Formula & Symmetry & Functional & Result \\
\hline
C22H14Br2F4N6O2Zn & C2 & r2SCAN+rVV10 & energy spacing of the two uppermost valence bands 0.01 eV \\
Zn$_{2}$Sr$_{2}$O$_{2}$SeS & No. 156 & hybrid DFT (HSE06) & computed minimum vertical gap between the valence and conduction bands 3.10 eV; computed E$_{g}$^SOC 2.97 eV; computed minimum direct band gap with spin-orbit coupling 2.97 eV \\
NpYNa$_{2}$Te$_{4}$ & No. 10 & r2SCAN+rVV10 & CBM effective mass 0.53 m_e \\
Hg$_{2}$RbF$_{8}$ & No. 2 & DFT (r2SCAN) & main component V$_{zz}$ of the EFG tensor at Rb -4.95 ×10²¹ V/m²; asymmetry parameter of the electric field gradient at Rb 0.42; magnitude of C$_{Q}$(Rb) 16.0 MHz; highest-frequency Rb NQR line 8.22 MHz \\
CaThH4 & P4/mmm & DFT (r2SCAN) & Re ε$_{r}$ at 633 nm wavelength -0.99; Im(ε) at 633 nm 5.2 \\
Cu$_{5}$Pd$_{6}$Cr & No. 65 & DFT (r2SCAN) & Bader partial charge averaged over Cr sites 1.02 e; Bader partial charge averaged over Pd sites -0.36 e; Bader partial charge averaged over Cu sites 0.22 e \\
Ba2Pd3GaSn4 & P-4m2 & DFT (r2SCAN) & DOS at E$_{F}$ 0.43 per eV per atom \\
8-MnP4 & C2/c & r2SCAN shifted to the HSE06 gap & index of refraction along b at a wavelength of 589 nm 4.24; refractive index n at 19° from [100] (λ = 589 nm) 4.33; n(589 nm) at 14° from c 4.56 \\
CaGa2Bi & P4/mmm & DFT (r2SCAN) & V/N 24.2 A^3/atom \\
Fe$_{2}$CoKBr$_{8}$ & No. 1 & r2SCAN+U+rVV10 & magnetic moment 0.50 μB/atom \\
PuPdSr$_{2}$O$_{6}$ & No. 148 & DFT (r2SCAN) & formation enthalpy -2.51 eV per atom \\
Zn$_{2}$Rh$_{4}$FeGe & No. 123 & DFT (r2SCAN) & Bader partial charge averaged over Fe sites 0.76 e; Bader partial charge averaged over Rh sites -0.55 e; Bader partial charge averaged over Zn sites 0.48 e; Bader partial charge averaged over Ge sites 0.46 e \\